Computed values

NZr [Fm3̄m, no. 225], diffusion of interstitial bromine, in its equilibrium configuration Br kicks out a host N and occupies its site, at the rate-limiting transition state for 3D diffusion, Br coordinated by 4 N and 4 Zr, host N displaced off-lattice
functional: r2SCAN meta-GGA
minimum Br-N distance: 2.30 angstrom
minimum Br-Zr distance: 2.36 angstrom
off-center displacement of Br from the vacancy at the nearest ideal N site: 1.45 angstrom
Br jump distance: 1.63 angstrom